{"formula": "ordered CaI₁.₅Br₀.₅", "sg": "P-3m1", "xc": "HSE06", "theoretical VBM–CBM gap [eV]": 4.81}
{"formula": "C₈H₆Br₄", "sg": "P-1", "xc": "r2SCAN+rVV10", "stiffness matrix element C24 [GPa]": -3.3, "stiffness matrix element C25 [GPa]": 0.6, "stiffness matrix element C26 [GPa]": -0.6, "stiffness matrix element C34 [GPa]": 3.0, "stiffness matrix element C35 [GPa]": 0.3, "stiffness matrix element C36 [GPa]": 0.5}